Simulation summary

With mBEEF, we obtain for SrLaIr in P3m1 a density of states within about 0.4 eV of the Fermi level of 0.496 states/eV per atom.
With r2SCAN+SOC, we obtain for Mg5YAg6 in P2/m a density of states within about 0.4 eV of the Fermi level of 0.326 states/eV per atom.
Calculations on the neutral silver vacancy (V_Ag) in AgCu₂I₄ in I-4 (35 atoms/cell) with vdW-DF2 yield a density of states within about 0.4 eV of the Fermi level of 0.859 states/eV per atom.
Calculations on Ag₄CuIn in P4/mmm with r2SCAN (remark: doubtful) yield a density of states within about 0.4 eV of the Fermi level of 0.295 states/eV per atom.
Calculations on the neutral iron vacancy (V_Fe) in FeCoPt₂ in I4/mmm (32 atoms/cell) with r2SCAN yield a density of states within about 0.4 eV of the Fermi level of 0.562 states/eV per atom, a spin polarisation near the Fermi level of -44.34 %, a net spin moment of the cell of 44.7 μB and a largest spin moment on one atom of 3.397 μB.
Calculations on Pt6ZnSb in Fm-3m with HISS yield a density of states within about 0.4 eV of the Fermi level of 0.413 states/eV per atom.
With PBEsol, we obtain for Au2Cu3AgIn8 in P1 a density of states within about 0.4 eV of the Fermi level of 0.363 states/eV per atom and an energy of mixing from AuAg2In4 and AuCu2In4 in the C2/m structure of 7.305 meV/atom.
Calculations on a lead-for-titanium substitution (Pb_Ti) in TiAu₄ in C2/m (site fraction 1/6) with HSE06 yield a density of states within about 0.4 eV of the Fermi level of 0.319 states/eV per atom.
With r2SCAN+SOC, we obtain for Ti₅Ta in P-62m a density of states within about 0.4 eV of the Fermi level of 1.318 states/eV per atom.
Calculations on a hafnium-for-gold substitution (Hf_Au) in fluorite-type purple plague (6.25% Hf-doped) with r2SCAN (remark: doubtful: the k-mesh, or the interpolation on it, may be too coarse) yield a density of states within about 0.4 eV of the Fermi level of 0.298 states/eV per atom.
With N12, we obtain for a sodium-for-strontium substitution (Na_Sr) in orthorhombic SrCuO₂ (site fraction 1/8) a density of states within about 0.4 eV of the Fermi level of 0.177 states/eV per atom.
Calculations on a vanadium-for-tin substitution in Ta₃Sn in Pm-3n (site fraction 1/8) with LDA yield a density of states within about 0.4 eV of the Fermi level of 0.965 states/eV per atom.
Calculations on an antimony-for-tin substitution (Sb_Sn) (site 3 of 4) in La₃Ru₂Sn₇ in P2/m (site fraction 1/14) with r2SCAN yield a density of states within about 0.4 eV of the Fermi level of 0.570 states/eV per atom.
With MS-PBEl, we obtain for K₂LaRuO₆ in Fm-3m a density of states within about 0.4 eV of the Fermi level of 0.491 states/eV per atom.
Calculations on a neutral Cu vacancy (site 1 of 7) in AuCu14Zn in Amm2 (48-atom cell) with r2SCAN+SOC yield a density of states within about 0.4 eV of the Fermi level of 0.291 states/eV per atom.
With PBEsol, we obtain for a phosphorus-for-tellurium substitution (P_Te) in LaYBiTe in R3m (site fraction 1/7) a density of states within about 0.4 eV of the Fermi level of 0.422 states/eV per atom.